At the revPBE level, Cd₂HfSiO₆ [Cm, #8] (remark: doubtful: the cell and its end members may not have kept one structure) shows an excess enthalpy over a mechanical mixture of Cm CdHfO₃ and Cm CdSiO₃ of 67.00 meV per atom.